DFT results

| crystal | method | remark | result |
|---|---|---|---|
| a-Si–O–N (42.4 at.% Si, 2.9 at.% O and 54.7 at.% N) | r²SCAN+rVV10 | a learned potential made the glass | density 3.064 g/cm³; Young's modulus 259 GPa; mean coordination of the cations 4.02; mean bond length 1.738 Å; formation energy -1.14 eV/atom |
| FeYB amorphous alloy (atomic ratio Fe:Y:B = 64:13:23) | r²SCAN | a learned potential made the glass | density 6.462 g/cm³; mean coordination 11.4; mean bond length 2.572 Å; formation energy 0.00656 eV/atom |
| a-Si–Al–O (28.8 at.% Si, 5.5 at.% Al and 65.8 at.% O) | r²SCAN+rVV10 | a learned potential made the glass | density 2.311 g/cm³; Young's modulus 69.1 GPa; mean coordination of the cations 4.00; mean bond length 1.639 Å; formation energy -2.97 eV/atom |
| a-Pb–Ta–O (18.2 at.% Pb, 18.2 at.% Ta and 63.6 at.% O) | r²SCAN | a learned potential made the glass | static dielectric constant 22.4 |
| a-Bi–Te–O (22.6 at.% Bi, 14.5 at.% Te and 62.9 at.% O) | r²SCAN with HSE06's shift | a learned potential made the glass | calculated Tauc gap 3.40 eV; refractive index at 633 nm 2.319 |
| amorphous La50Hf35Pb15 oxide | r²SCAN | a learned potential made the glass | static dielectric constant 23.2 |
| a-Zn–Hf–O (33.9 at.% Zn, 10.7 at.% Hf and 55.4 at.% O) | r²SCAN | a learned potential made the glass | static dielectric constant 14.4 |
| a-La–Zr–Nb–O (17.4 at.% La, 9.1 at.% Zr, 8.4 at.% Nb and 65.2 at.% O) | r²SCAN | a learned potential made the glass | static dielectric constant 22.6 |